Simulation summary

compound; space group; system; method; remark; result
one lead atom on an unsupported 1H-NbS₂ monolayer with a pair of sulfur vacancies stacked directly above one another in the two faces; -; -; rev-vdW-DF2; "the same calculation in r2SCAN+rVV10 missed its lab check; a lower state that displaces an atom of the sheet isn't counted"; "adsorption energy at the most stable site, relative to the isolated atom (positive = bound) 4.04 eV; lowest-energy-site energy with respect to bulk lead -0.89 eV; lowest-energy-site energy with respect to an adatom on the pristine monolayer 0.10 eV"
Pt(MeCp)Me3 adsorbed on Ru(0001), with a quarter layer of O in hcp hollows (2×2); -; adsorbed without dissociation, 0.99/nm²; vdW-DF2; "not checked against measurements; partly dissociated, with a bond stretched by over 18%"; E_ad (negative values indicate attraction to the surface) -0.33 eV
monoclinic (P21/c) Hf0.5Zr0.5O2 with La on 9.38% of the cation sites and P on 9.38% of the cation sites; -; stress-free, one quasi-random Hf13Zr13La3P3O64 cell; r2SCAN+rVV10; not checked against measurements; ε_∞ (mean) 4.47
reaction SiFI₂* → SiI₂* + F* on Si-terminated ZrSi₂(021) (axes c < a < b); -; -; harmonic transition-state theory on optB88-vdW//rev-vdW-DF2; the same calculation in rev-vdW-DF2 missed its lab check on barriers; "log10 of the forward rate coefficient in s⁻¹ at 200 °C 4.6; log10 of the forward rate coefficient in s⁻¹ at 300 °C 6.0; log10 of the forward rate coefficient in s⁻¹ at 400 °C 6.9; log₁₀(k_−1/s⁻¹), reverse step, per site with θ = 1 for each reacting adsorbate, T = 300 °C 4.1"
monoclinic HfO2; P21/c; Ba on Hf's site next to F on O's site, charge 0, spin 1/2, on the O site with 3 Hf at a mean 2.08 Å, about C1 symmetry, nucleus: O with 1 O at 2.04 Å and 4 Hf at 2.13 to 2.76 Å, with the most spin; PBEsol on HSE06 geometries; this charge is never the stable one; "a_iso(¹⁷O) -61.8 MHz; ¹⁷O anisotropic hfi parameter (A∥ − a)/2 -75.2 MHz; electric quadrupole interaction constant eQV_zz/h of O-17 -6.19 MHz; integrated spin magnetization in the atom's Voronoi volume 0.470 electrons"
the gas-phase protolysis BCl(CH3)2 + HCl → BCl2CH3 + CH4; -; -; PBE0-D3(BJ)//ωB97X-D3(BJ); the same calculation in ωB97M-V missed its lab check on activation energies; 298 K activation enthalpy for the singlet channel measured from the separated-reactant asymptote 86.1 kJ mol⁻¹
AuAl₂; Fm3̄m, cubic; V_Al–S complex; r2SCAN+rVV10 on rescaled r2SCAN geometries; "not checked against measurements; the lowest interstitial has a host atom off its site, which may take a high barrier to reach; in the undisturbed crystal it would dissolve less, bind to vacancies more strongly and perhaps move faster"; "common logarithm of the vacancy content per matrix atom that puts half of the S in S–vacancy complexes at 100 °C -27.8; common logarithm of the vacancy content per matrix atom that puts half of the S in S–vacancy complexes at 400 °C -15.4; common logarithm of the vacancy content per matrix atom that puts half of the S in S–vacancy complexes at 800 °C -9.7"
zinc-blende GaAs; -; vacant Ga site complexed with a substitutional Be impurity at the Ga site, spin state with total moment 0 μB for defect charge 0 and 1 μB for defect charge -1, metastable form of the defect at charge -1; HSE06; "the same atoms are lower as another defect; the spin is unsure; may be a broken-symmetry spin state; from an extrapolated curve; such barriers missed their lab check, and real ones can be far lower"; "ΔE_b for electron capture, q = 0 (classical, from potential energy curves along the configuration coordinate) 1.14 eV; electron capture barrier from Marcus theory (initial charge state 0) 0.68 eV; classical h⁺ capture barrier (CCD curve crossing, q_initial = -1) 0.04 eV; non-radiative hole-capture barrier by Marcus theory, starting from charge state -1 0.02 eV"
aqueous Si-O scission with F⁻ as the etching species (SiH(GeH₃)₂-OH cluster for SiGe); -; 1 M etchant, 3 more waters treated explicitly, associative channel; B3LYP-D4/C-PCM; "this method missed its lab check; rough, as its top isn't a saddle"; Gibbs free energy rise ΔG (25 °C, between the two barrier-defining points of ωB97M-V) 94.9 kJ mol⁻¹
α-cristobalite SiO2(101) with 4.9 single silanols per nm²; -; band of the Si-Cl stretch of Cl bonded to Si (one mode per cell) at the reacting site after the step O-SiMe3* + SiH2Cl2 → O-SiH2Cl* + SiMe3Cl (earlier: SiMe3(NMe2) binds at O-H and loses NMe2 as HNMe2), 1.6 nm² cell; rev-vdW-DF2; the product may have lower forms; mean internuclear distance r of the bonds taking part in the stretch 2.077 Å
perovskite SrZrO3 with 1 Bi for Sr and 1 Na for Sr in 8 formula units; -; lowest arrangement found, stress-free, space group P1, pseudocubic axes a ≤ b ≤ c; PBEsol on r2SCAN+rVV10 geometries; "not checked against measurements; functionals give different space groups"; "average sodium Born charge along a 1.27 e; average Born effective charge of Na along the b axis 1.14 e; ⟨Z*_cc⟩ of Na 1.17 e; average zirconium Born charge along a 5.97 e; average Born effective charge of Zr along the b axis 5.86 e; ⟨Z*_cc⟩ of Zr 5.82 e"
Cl-terminated Si(100)-(2×1) (one Cl per dimer atom); -; "Cl atom (in AlCl2; bonded to Al; one of 2 alike) of reacted AlMeCl2 (split into AlCl3 (with Cl from the slab, with no bond to the surface) and CH3 (on Si)), surface coverage 0.85 nm⁻²"; PBEsol ΔSCF on r2SCAN+rVV10 geometries; "not checked against measurements; other products may be lower"; core-level Cl 2p3/2 binding-energy shift (relative to Cl bonded to Al in gaseous AlMeCl2) -0.99 eV
aqueous cleavage of the Si-O bond of Si(OH)3-OAs(OH)2 (a cluster model of arsenic-doped oxide) by HO2⁻ (keeping its O-O bond); -; 1 M etchant, 3 more waters treated explicitly, associative channel; r2SCAN-D4/SMD//B3LYP-D4; this method missed its lab check; "ΔG of the reactant complex vs. separated reactants (25 °C) -23.6 kJ mol⁻¹; G_rel of the 1st TS (forming Si–O bond, 25 °C, zero at separated reactants) 18.6 kJ mol⁻¹; ΔG_IM relative to the sum of the isolated reactants (adduct intermediate, T = 25 °C) 3.6 kJ mol⁻¹; ΔG of TS2 vs. separated reactants (Si–O cleavage, 25 °C) 22.1 kJ mol⁻¹; Gibbs energy ΔG of the post-reactive complex relative to the reactants at infinite separation (25 °C) -17.2 kJ mol⁻¹"
the reaction Pt(CH2CCH2)* → Pt* + CH2CCH2* on Pt(111); -; -; optB88-vdW//rev-vdW-DF2; this method puts whole depositions too far uphill; reaction energy with each species adsorbed separately 0.30 eV
reaction Ir(C2H4)2(Cp)* → Ir(C2H4)(Cp)* + C2H4* on Ir(211) precovered with 1.6 (Cp) per nm²; -; surface cell area 1.82 nm²; RPBE//rev-vdW-DF2; "an adsorbate's ring lies on the surface, and has nearly left its metal; the reactant is unbound in this method, so this means little"; transition-state energy relative to the adsorbed reactant 0.56 eV
TaN; P-6m2; Ir migration by the vacancy mechanism, on Ta's site, paired with a vacancy of Ta, rich limits set by the pure elements or spontaneous vacancies, ignoring other compounds; optB86b-vdW on r2SCAN geometries; "the same calculation in r2SCAN missed its lab check; may not be converged with the cell's size; diffusion in real samples may be far faster"; "Ta-rich activation energy for diffusion via equilibrium vacancies 5.99 eV; N-rich activation energy for diffusion via equilibrium vacancies 3.32 eV"
CuAl₂; I4/mcm, tetragonal; niobium atoms randomly occupying aluminum lattice sites, 11.9 defects per 100 lattice sites, i.e. 18% of the Al sublattice; r2SCAN on PBEsol geometries; -; N(E_F) 0.39 states/(eV atom)
amorphous In-Ga mixed oxide with a molar In-to-Ga ratio of 1:2; -; "Ga atom (bonded to 4 O; 3.59 Å from the defect) at an O vacancy (charge 0; the missing O was bonded to 2 In and 1 Ga; nearest metals In at 1.8 Å, Ga at 1.8 Å, In at 2.5 Å, Ga at 3.6 Å and Ga at 3.6 Å)"; r2SCAN; "not checked against measurements; a learned potential made the glass; with the core hole its sign may differ"; "initial-state Ga 1s core-level binding energy shift relative to the Ga average in the defect-free film 0.15 eV; initial-state Ga 1s core-level shift (CLS) from the same atom's binding energy in the pristine structure 0.21 eV"
h-BN; -; substitutional Mg impurity at the B site complexed with antisite B on the N sublattice, at the measured lattice, charge +2, spin 1/2, about Cs symmetry, nucleus: Mg with 3 N at 2.15 to 2.18 Å and 1 B at 2.28 Å, part of the defect, 2.28 Å from the atom with the most spin; DD-PBE0 on HSE06 geometries; -; integrated spin magnetization in the atom's Voronoi volume 0.067 electrons
aqueous cleavage of the Si-H bond in SiH₂(NH₂)-H (cluster model of H-rich nitride or polysilazane) by OH⁻; -; 1 M etchant, 3 more waters treated explicitly, associative channel; ωB97M-V/SMD//B3LYP-D4; "this method missed its lab check; the change with temperature is unreliable"; "Gibbs energy of activation at 80 °C taken as the largest increase from the reactants or any preceding minimum 54.4 kJ mol⁻¹; log10 of the Eyring rate constant per bond (s⁻¹) at 80 °C and 1 M etchant 4.8"
V_O with added S near the a-Al₂O₃/a-SiO₂ interface; -; 0.6 angstroms inside the Al₂O₃ (amorphous) from interface 1; r2SCAN; "one site in one model; a metastable level in HSE06; the glass itself may hold the carrier; includes a wider rearrangement of the stack; its depth differs with its charge; the same calculation in HSE06 missed its lab check"; (+2/+1) charge transition level above the VBM of amorphous Al₂O₃ 0.33 eV
SiC; P6₃mc, hexagonal; hexagonal wurtzite; RPBE; -; "unit-cell parameter a 3.105 Å; c 5.096 Å"
amorphous In-Ga mixed oxide with a molar In-to-Ga ratio of 1:5; -; "O atom (of a hydroxyl; neighbours Ga at 2.19 Å (which has 6 O), In at 2.25 Å (5 O), In at 2.31 Å (6 O); H at 0.971 Å; 0.97 Å from the defect) at interstitial H (charge +1; as a hydroxyl; nearest metals Ga at 2.5 Å, In at 2.6 Å, Ga at 2.6 Å, In at 2.6 Å and Ga at 2.7 Å)"; LAK ΔSCF on r2SCAN geometries; "a learned potential made the glass; without the cell's charged background, about 0.2 eV higher per unit of positive charge"; O 1s chemical shift in binding energy, referenced to the average of all O sites in the defect-free film 1.64 eV
bixbyite In₂O₃; -; substitutional Co impurity at the In site, In sublattice position coordinated by 6 O atoms, mean separation 2.18 Å, total spin magnetization 3 μB (charge state +1), 4 μB (charge state 0), metastable state of the +1 defect; DD-r2SCAN + one-dimensional multiphonon theory with HSE06 coupling; "other routes probably dominate; such values missed their lab check badly, and real capture can be far faster"; direct MPE electron capture cross section at 300 K (initial charge +1) 3.3e-20 cm²
wurtzite GaN; -; substitutional Ca impurity at the Ga site complexed with a substitutional Ca impurity at the Ga site, charge -1, spin 1/2, about Cs symmetry, nucleus: Ca with 5 N at 2.20 to 2.93 Å, part of the defect, 2.29 Å from the atom with the most spin; HSE06; -; "C_Q(⁴³Ca) -4.21 MHz; EFG asymmetry parameter η 0.02; integrated spin magnetization in the atom's Voronoi volume 0.012 electrons; local p-channel spin population (PAW-sphere projection) 0.003 electrons; atomic d spin population ρ_d (PAW sphere) 0.007 electrons"
Si vacancy with 4 added H atoms near the Si₃N₄/Si(001) interface; -; Si side of interface 1, d = 1.2 Å; HSE06; "one site in one model; this method missed its lab check"; isotropic part of the 29Si hyperfine tensor at the atom with the largest spin, charge state +1 -145.8 MHz
bare AlN(10-10); -; "surface N atom (bonded to 3 Al, and to Zr of the adsorbate; 0.2 Å above the adsorbate-free surface's top heavy atom) beside reacted ZrCp(NMe2)3 (split into C9H17N2Zr (on Al and N) and C2H6N (on Al)), coverage 0.59 per nm²"; r2SCAN+rVV10; other products may be lower; "minimum N–Al bond length 1.88 Å; longest N–Al bond length 1.96 Å; N–Zr bond length to the adsorbate 2.30 Å"
bare CoSi₂(111) slab whose topmost trilayer is Si–Co–Si; -; "N atom (bonded to 2 C and Ta; N-C 1.46 Å, N-Ta 2.04 Å; one of 3 alike) of intact adsorbed Ta(NMe2)5, surface coverage 0.91 nm⁻²"; PBEsol ΔSCF on r2SCAN+rVV10 geometries; "not checked against measurements; at best metastable, as a reacted form is lower; the hole is probably overscreened in this small cell"; core-level N 1s binding-energy shift (relative to N bonded to 2 C and Ta in gaseous Ta(NMe2)5, a mean over 5 such atoms, after adding the adsorbate-free surface's work function) 0.49 eV
Rh; Fm3̄m, cubic; freestanding 2.96-nm-thick (110)-oriented thin film, 22 atomic layers thick, [001] transport direction, T = 300 K; r2SCAN; "not checked against measurements; magnetic here, unlike the bulk, perhaps spuriously; functionals differ widely on its moments"; "ballistic conductance per unit width at E − E_F = -0.2 eV 57.0 G₀/nm; ballistic conductance per unit width at E − E_F = -0.1 eV 58.5 G₀/nm; ballistic conductance per unit width at E − E_F = +0.1 eV 60.2 G₀/nm; ballistic conductance per unit width at E − E_F = +0.2 eV 61.7 G₀/nm"
clean monoclinic ZrO₂(001) surface; -; "etch step *ZrF3 + HF(g) → *ZrF3-F + H (on 1 F) (HF splitting its H-F bond; once the site has reacted with 3 HF), 1.07 nm² surface cell"; r2SCAN+rVV10; "other bonds change too; the product isn't quite the equation's; the surface is metastable, as it has a lower form"; ZPE correction to the reaction energy (separated reactants → product) 0.08 eV
protonolysis reaction SiH₂Cl₂(g) + H₂(g) → SiH₃Cl(g) + HCl(g); -; -; r2SCAN-D4//ωB97X-D3(BJ); -; Δ_rH(298 K) 87.7 kJ mol⁻¹
a-Ta₂O₅ (4.7 OH/nm²); -; etch step *Ta + *OH + HBr(g) → *Ta-Br + H2O(g) (HBr turning OH into H2O), initial-state d(Ta–O) = 1.86, 1.90, 1.93, 1.97, 2.16, 2.17 Å, 1.27 nm² surface cell; rev-vdW-DF2//r2SCAN+rVV10; "not checked against measurements; a barrierless path may exist; a higher saddle may lie on the way; one patch of a glass that a learned potential made; the saddle covers only a later part of the step; the saddle covers only part of the step; the surface is metastable, as it has a lower form"; reverse activation energy relative to the adsorbed products 0.13 eV